Simulation summary

formula & symmetry & case & theory & remark & result & expt. \\
\hline
rhombohedral MoTeSe & R3m & - & PBE+D3(BJ) & - & mean electron mass 0.49 m_e & - \\
silicon & - & - & r2SCAN & - & density 2.318 g/cm³; mean distance to the nearest neighbour 2.355 Å; lattice constant a 5.440 Å; mean distance from Si to its 4 nearest neighbours 2.355 Å & density 2.33 g/cm³ (diamond type), a = 5.43 Å (diamond, 300 K) \\
trigonal Mn₂CoNiSi₂ & P3̄m1 & 2 + 2 superlattice & RPBE & - & net moment 0.80 μB/atom & - \\
trigonal Cu₂AlInO₄ & P3m1 & 1 + 1 superlattice & HSE06 & - & largest spin moment on one atom 0.778 μB & - \\
titanium disulfide & - & two-dimensional structure, two layers, parallel, S over Ti & PBE+D3(BJ) & - & density of states within about 0.2 eV of the Fermi level 0.148 states/eV per atom; binding energy of the two layers 0.424 J/m² & - \\
bismuth telluride & - & two-dimensional structure, two layers, turned 180°, Te over Bi & r2SCAN+D3(BJ) & doubtful & electron affinity 4.28 eV & - \\
CdF2 & - & sheet, two layers, parallel, F over a deeper F & PBE+D3(BJ) & - & electron affinity 5.36 eV & - \\
orthorhombic AlAg & Pmma & 1 + 1 superlattice & r2SCAN & - & density of states within about 0.4 eV of the Fermi level 0.252 states/eV per atom & - \\
Pd2CoNiSi4 & P4mm & 1 + 1 superlattice & SevenNet-l3i5 (machine-learned potential) & - & energy of formation -0.35 eV/atom & - \\
monoclinic SbAsSSeI₂ & Pm & 1 + 1 superlattice & PET-MAD-S 1.6+D3(BJ) (machine-learned potential) & - & highest zone-centre vibration of the computed cell 360.9 cm⁻¹ & - \\
orthorhombic Fe₄Co₂AgAu & Pmmm & 2 + 2 superlattice & PBE & - & net moment 1.76 μB/atom & - \\
trigonal Pb₂SSe & P3m1 & - & PBE & - & volume 29.6 Å³/atom & - \\